formula & case & method & remark & shift on doping of the fourth-lowest level into which the conduction band edge splits (minority spin) [eV] & spectral weight of the fourth-lowest level into which the conduction band edge splits (minority spin) [%] \\
\hline
2H-MoS2 (space group P63/mmc) with Tc replacing 4.17% of the Mo atoms (7.7×10²⁰ cm⁻³) & bulk, supercell with neutral dopants, fixed undoped r2SCAN+rVV10 lattice, Wyckoff site symmetry mm2, spin-orbit coupling omitted & LAK on r²SCAN+rVV10 geometries & not checked against measurements; another form is close in energy, and other methods may prefer it; the conduction band edge is ill-defined & 0.127 & 8 \\